Simulation summary

We ran r2SCAN on BiAuO2 (C2/m) and found that its calculated band gap is 1.30 eV.